First-principles data

| Formula | Space group | System | Method | Remark | Formation energy with Fermi level in mid gap [eV] |
|---|---|---|---|---|---|
| cubic Mg3N2 (trimagnesium dinitride) | Ia-3, no. 206 | Pm atom occupying a Mg lattice site, in the growth that favours it most | r²SCAN with HSE06 band edges | - | 0.80 |
| wurtzite boron monophosphide | P63mc, no. 186 | interstitial H, in the growth that favours it most | r²SCAN with HSE06 band edges | further charges may be stable | 3.36 |
| rhombohedral sodium erbium sulfide (NaErS2) | R-3m, no. 166 | Zr atom occupying an Er lattice site, in the growth that favours it most | r²SCAN with HSE06 band edges | further charges may be stable | -0.54 |
| TlNdS2 | R-3m | interstitial Tl, in the growth that favours it most | r²SCAN+rVV10 with HSE06 band edges | further charges may be stable | 1.67 |
| orthorhombic magnesium zinc selenide (MgZnSe2) | Pmc21, no. 26 | Al atom occupying a Mg lattice site, in the growth that favours it most | r²SCAN+rVV10 with HSE06 band edges | - | -0.36 |
| orthorhombic Mg2GaSbN4 | Pmn21, no. 31 | Al atom occupying a Mg lattice site, in equilibrium with the phases into which the crystal would decompose | r²SCAN with HSE06 band edges | - | 0.21 |
| tetragonal rubidium sodium holmium fluoride (Rb2NaHoF6) | I4/m, no. 87 | Ho on the Na site, in the growth that favours it most | r²SCAN with HSE06 band edges | further charges may be stable | -4.41 |
| Bi6SeO12 | R-3 | Mg on Bi's site, in equilibrium with the phases into which the crystal would decompose | r²SCAN with HSE06 band edges | further charges may be stable | 0.62 |
| monoclinic calcium titanium oxide (Ca2Ti3O8) | C2/m, no. 12 | Li atom occupying a Ca lattice site, in the growth that favours it most | r²SCAN with HSE06 band edges | - | 0.85 |
| 4H-germanium | P63/mmc, no. 194 | Si substitutional, site 4e at 0 0 0.09, in the growth that favours it most | r²SCAN with HSE06 band edges | - | 0.04 |
| rock-salt barium monosulfide | Fm-3m, no. 225 | interstitial H, in the growth that favours it most | r²SCAN+rVV10 with HSE06 band edges | - | 1.33 |
| monoclinic AsSF | P21/m, no. 11 | Cl atom occupying a S lattice site, in the growth that favours it most | r²SCAN+rVV10 with HSE06 band edges | - | 1.24 |